First-principles data

r²SCAN gives the yttrium ruthenium germanide Y₂RuGe [Amm2, no. 38] a bare intraband plasma frequency ħω_p of 2.89 eV, a smallest eigenvalue of the unscreened plasma frequency tensor of 2.15 eV, a lowest-energy plasmon of 7.90 eV, a localized surface plasmon resonance quality factor −ε1/ε2 at 633 nm of 0.17, a total solar absorptance of an opaque surface of 42 % and a T_vis of a 10 nm film of 23 %.
r²SCAN predicts that intermetallic Li₇Mg [Fm3̄m, no. 225] has a bare intraband plasma frequency ħω_p of 6.06 eV, a lowest-energy plasmon of 8.11 eV, a localized surface plasmon resonance quality factor −ε1/ε2 at 633 nm of 5.2, a total solar absorptance of an opaque surface of 12 %, a T_vis of a 10 nm film of 64 % and an average imaginary part of the interband relative permittivity (800–2500 nm) of 8.3.
r²SCAN gives intermetallic MnPt₂ [Cmcm, no. 63] a bare intraband plasma frequency ħω_p of 3.99 eV, a smallest eigenvalue of the unscreened plasma frequency tensor of 3.25 eV, a localized surface plasmon resonance quality factor −ε1/ε2 at 633 nm of 0.04, a total solar absorptance of an opaque surface of 37 %, a T_vis of a 10 nm film of 14 % and a width of the hyperbolic region of 0.00 eV.
r²SCAN gives the lanthanum magnesium germanide LaMg₂Ge₂ [P4/mmm, no. 123] a bare intraband plasma frequency ħω_p of 3.93 eV, a smallest eigenvalue of the unscreened plasma frequency tensor of 3.27 eV, a lowest-energy plasmon of 13.78 eV, a total solar absorptance of an opaque surface of 47 %, a T_vis of a 10 nm film of 21 % and a width of the hyperbolic region of 0.00 eV.
r²SCAN predicts that the scandium silver germanide ScAgGe [P6̄m2, no. 187] has a bare intraband plasma frequency ħω_p of 1.56 eV, a smallest eigenvalue of the unscreened plasma frequency tensor of 1.01 eV, a lowest-energy plasmon of 13.81 eV, an onset of interband transitions of 0.40 eV, a total solar absorptance of an opaque surface of 48 % and a T_vis of a 10 nm film of 21 %.
r²SCAN predicts that CGaSc₂ MAX phase has a bare intraband plasma frequency ħω_p of 3.84 eV, a smallest eigenvalue of the unscreened plasma frequency tensor of 0.76 eV, a lowest-energy plasmon of 13.06 eV, a localized surface plasmon resonance quality factor −ε1/ε2 at 633 nm of 0.10, a total solar absorptance of an opaque surface of 47 % and a T_vis of a 10 nm film of 37 %.
r²SCAN gives intermetallic La₃Ag₉Al₂ [Immm, no. 71] a bare intraband plasma frequency ħω_p of 3.29 eV, a smallest eigenvalue of the unscreened plasma frequency tensor of 2.74 eV, a lowest-energy plasmon of 10.19 eV, a localized surface plasmon resonance quality factor −ε1/ε2 at 633 nm of 0.67, a total solar absorptance of an opaque surface of 33 % and a T_vis of a 10 nm film of 31 %.
r²SCAN gives La2ScPt3Ge4 [P-4m2] a bare intraband plasma frequency ħω_p of 3.60 eV, a smallest eigenvalue of the unscreened plasma frequency tensor of 1.95 eV, a lowest-energy plasmon of 14.06 eV, a total solar absorptance of an opaque surface of 47 %, a T_vis of a 10 nm film of 31 % and a width of the hyperbolic region of 0.00 eV.
r²SCAN predicts that La3Ir2Sn7 [Cmmm] has a bare intraband plasma frequency ħω_p of 3.44 eV, a smallest eigenvalue of the unscreened plasma frequency tensor of 2.21 eV, a lowest-energy plasmon of 13.29 eV, a total solar absorptance of an opaque surface of 44 %, a T_vis of a 10 nm film of 22 % and a width of the hyperbolic region of 0.00 eV.
r²SCAN gives intermetallic Ta₅W₅Mo₂ [C2/m, no. 12] a bare intraband plasma frequency ħω_p of 6.00 eV, a smallest eigenvalue of the unscreened plasma frequency tensor of 5.75 eV, a localized surface plasmon resonance quality factor −ε1/ε2 at 633 nm of 0.08, a total solar absorptance of an opaque surface of 36 %, a T_vis of a 10 nm film of 21 % and a width of the hyperbolic region of 0.00 eV.
r²SCAN predicts that intermetallic LaRh₂PdGa₄ [R3̄m, no. 166] has a bare intraband plasma frequency ħω_p of 4.58 eV, a smallest eigenvalue of the unscreened plasma frequency tensor of 2.75 eV, a lowest-energy plasmon of 13.88 eV, a localized surface plasmon resonance quality factor −ε1/ε2 at 633 nm of 0.18, a total solar absorptance of an opaque surface of 41 % and a T_vis of a 10 nm film of 33 %.
r2SCAN+rVV10 predicts that the silver niobium telluride AgNb₂Te₄ [Pm, no. 6] has a bare intraband plasma frequency ħω_p of 1.91 eV, a smallest eigenvalue of the unscreened plasma frequency tensor of 1.21 eV, a lowest-energy plasmon of 17.56 eV, a total solar absorptance of an opaque surface of 60 %, a T_vis of a 10 nm film of 40 % and a width of the hyperbolic region of 0.00 eV.
r2SCAN+rVV10 gives As₂La₄PTe [P2/m, no. 10] a bare intraband plasma frequency ħω_p of 3.25 eV, a smallest eigenvalue of the unscreened plasma frequency tensor of 3.17 eV, a lowest-energy plasmon of 1.00 eV, an energy width of the transparent range above the plasmon of 0.35 eV, a total solar absorptance of an opaque surface of 67 % and a T_vis of a 10 nm film of 49 %.
r²SCAN predicts that intermetallic Ca₃Pd₃Pt [Cmcm, no. 63] has a bare intraband plasma frequency ħω_p of 3.22 eV, a smallest eigenvalue of the unscreened plasma frequency tensor of 2.69 eV, a lowest-energy plasmon of 9.19 eV, a localized surface plasmon resonance quality factor −ε1/ε2 at 633 nm of 0.09, a total solar absorptance of an opaque surface of 47 % and a T_vis of a 10 nm film of 33 %.
r²SCAN gives intermetallic ZrMo₅ [C2/m, no. 12] a bare intraband plasma frequency ħω_p of 6.59 eV, a smallest eigenvalue of the unscreened plasma frequency tensor of 5.82 eV, a lowest-energy plasmon of 11.11 eV, a localized surface plasmon resonance quality factor −ε1/ε2 at 633 nm of 0.06, a total solar absorptance of an opaque surface of 33 % and a T_vis of a 10 nm film of 14 %.
r²SCAN gives Cu7Ag [Cmmm] a bare intraband plasma frequency ħω_p of 8.91 eV, a smallest eigenvalue of the unscreened plasma frequency tensor of 8.82 eV, a lowest-energy plasmon of 9.47 eV, a localized surface plasmon resonance quality factor −ε1/ε2 at 633 nm of 1.3, a total solar absorptance of an opaque surface of 19 % and a T_vis of a 10 nm film of 41 %.
r²SCAN predicts that AgAlCuMg₃Y₃ [P6̄, no. 174] has a bare intraband plasma frequency ħω_p of 3.50 eV, a smallest eigenvalue of the unscreened plasma frequency tensor of 2.59 eV, a lowest-energy plasmon of 12.10 eV, a localized surface plasmon resonance quality factor −ε1/ε2 at 633 nm of 0.51, a total solar absorptance of an opaque surface of 35 % and a T_vis of a 10 nm film of 29 %.
r²SCAN gives Ni2Al5 [P63/mmc] a bare intraband plasma frequency ħω_p of 3.88 eV, a smallest eigenvalue of the unscreened plasma frequency tensor of 3.61 eV, a lowest-energy plasmon of 17.41 eV, a total solar absorptance of an opaque surface of 37 %, a T_vis of a 10 nm film of 13 % and a width of the hyperbolic region of 0.00 eV.
r²SCAN predicts that intermetallic CaLaY₂In₄ [R3̄m, no. 166] has a bare intraband plasma frequency ħω_p of 3.58 eV, a smallest eigenvalue of the unscreened plasma frequency tensor of 3.47 eV, a lowest-energy plasmon of 11.93 eV, a localized surface plasmon resonance quality factor −ε1/ε2 at 633 nm of 0.12, a total solar absorptance of an opaque surface of 40 % and a T_vis of a 10 nm film of 19 %.
r²SCAN predicts that the scandium ruthenium silicide Sc₃Ru₅Si₂ [P4/mbm, no. 127] has a bare intraband plasma frequency ħω_p of 3.48 eV, a smallest eigenvalue of the unscreened plasma frequency tensor of 2.86 eV, a lowest-energy plasmon of 20.17 eV, a total solar absorptance of an opaque surface of 47 %, a T_vis of a 10 nm film of 28 % and a width of the hyperbolic region of 0.00 eV.
r²SCAN gives intermetallic LaMg₂Au₄Zn [R3̄m, no. 166] a bare intraband plasma frequency ħω_p of 5.07 eV, a smallest eigenvalue of the unscreened plasma frequency tensor of 3.75 eV, a lowest-energy plasmon of 9.98 eV, a localized surface plasmon resonance quality factor −ε1/ε2 at 633 nm of 0.66, a total solar absorptance of an opaque surface of 31 % and a T_vis of a 10 nm film of 23 %.
r²SCAN gives intermetallic Ag₄Au₅Sn [P4/mmm, no. 123] a bare intraband plasma frequency ħω_p of 6.84 eV, a smallest eigenvalue of the unscreened plasma frequency tensor of 6.65 eV, a localized surface plasmon resonance quality factor −ε1/ε2 at 633 nm of 1.6, a total solar absorptance of an opaque surface of 22 %, a T_vis of a 10 nm film of 33 % and a width of the hyperbolic region of 0.00 eV.
r²SCAN predicts that AsLaO [P2₁/m, no. 11] has a bare intraband plasma frequency ħω_p of 2.08 eV, a smallest eigenvalue of the unscreened plasma frequency tensor of 0.36 eV, a lowest-energy plasmon of 14.11 eV, a total solar absorptance of an opaque surface of 68 %, a T_vis of a 10 nm film of 79 % and a width of the hyperbolic region of 0.93 eV.
r²SCAN gives intermetallic SrLa₂Rh₉ [R3̄m, no. 166] a bare intraband plasma frequency ħω_p of 3.52 eV, a smallest eigenvalue of the unscreened plasma frequency tensor of 2.84 eV, a lowest-energy plasmon of 10.11 eV, a localized surface plasmon resonance quality factor −ε1/ε2 at 633 nm of 0.35, a total solar absorptance of an opaque surface of 35 % and a T_vis of a 10 nm film of 19 %.
r²SCAN gives ScCuGe [P63mc] a bare intraband plasma frequency ħω_p of 1.81 eV, a smallest eigenvalue of the unscreened plasma frequency tensor of 1.23 eV, a lowest-energy plasmon of 15.74 eV, a total solar absorptance of an opaque surface of 49 %, a T_vis of a 10 nm film of 16 % and a width of the hyperbolic region of 0.00 eV.
r2SCAN+rVV10 predicts that NaCl-type AsCe has a bare intraband plasma frequency ħω_p of 1.72 eV, a lowest-energy plasmon of 10.85 eV, a total solar absorptance of an opaque surface of 65 %, a T_vis of a 10 nm film of 39 % and an average imaginary part of the interband relative permittivity (800–2500 nm) of 5.6.
r²SCAN gives intermetallic Sc₂PtAu [P4/mmm, no. 123] a bare intraband plasma frequency ħω_p of 6.52 eV, a smallest eigenvalue of the unscreened plasma frequency tensor of 6.41 eV, a lowest-energy plasmon of 11.86 eV, a localized surface plasmon resonance quality factor −ε1/ε2 at 633 nm of 0.89, a total solar absorptance of an opaque surface of 37 % and a T_vis of a 10 nm film of 62 %.
r²SCAN gives the scandium rhodium arsenide Sc₆RhAs₂ [P6̄2m, no. 189] a bare intraband plasma frequency ħω_p of 2.03 eV, a smallest eigenvalue of the unscreened plasma frequency tensor of 1.33 eV, a lowest-energy plasmon of 15.38 eV, a localized surface plasmon resonance quality factor −ε1/ε2 at 633 nm of 0.05, a total solar absorptance of an opaque surface of 50 % and a T_vis of a 10 nm film of 43 %.
r²SCAN predicts that the yttrium aluminum germanide Y₃Al₂Ge₄ [C2/m, no. 12] has a bare intraband plasma frequency ħω_p of 2.79 eV, a smallest eigenvalue of the unscreened plasma frequency tensor of 2.17 eV, a lowest-energy plasmon of 15.23 eV, a total solar absorptance of an opaque surface of 51 %, a T_vis of a 10 nm film of 21 % and a width of the hyperbolic region of 0.00 eV.
r²SCAN predicts that Sr2Pd6GeSb [C2/m] has a bare intraband plasma frequency ħω_p of 3.05 eV, a smallest eigenvalue of the unscreened plasma frequency tensor of 2.51 eV, a lowest-energy plasmon of 9.30 eV, a total solar absorptance of an opaque surface of 46 %, a T_vis of a 10 nm film of 29 % and a width of the hyperbolic region of 0.00 eV.
r²SCAN predicts that the calcium gold silicide Ca₂Au₆Si₃ [P6̄2m, no. 189] has a bare intraband plasma frequency ħω_p of 4.32 eV, a smallest eigenvalue of the unscreened plasma frequency tensor of 3.47 eV, a lowest-energy plasmon of 11.72 eV, a localized surface plasmon resonance quality factor −ε1/ε2 at 633 nm of 0.36, a total solar absorptance of an opaque surface of 37 % and a T_vis of a 10 nm film of 28 %.
r²SCAN gives intermetallic Pd₃Pt₂Al [Cmmm, no. 65] a bare intraband plasma frequency ħω_p of 5.17 eV, a smallest eigenvalue of the unscreened plasma frequency tensor of 4.67 eV, a localized surface plasmon resonance quality factor −ε1/ε2 at 633 nm of 0.60, a total solar absorptance of an opaque surface of 30 %, a T_vis of a 10 nm film of 22 % and a width of the hyperbolic region of 0.00 eV.